Calculated properties

According to PBE+D3(BJ), the (100) surface of In3PSb2 (I-4m2) (4.5 Å film) (remark: doubtful: it includes the strain energy of another functional's geometry) has a surface formation energy of 0.53 J/m².